Computed values

(11-20) trigonal CoPdNi surface (No. 156), 3.9 Å thick film / DFT-PBE / electronic DOS in a window of about ±0.2 eV centered on the Fermi energy 1.454 states/eV per atom / spin polarization ratio near the Fermi energy -74.40 % / maximum local spin moment 2.041 μ_B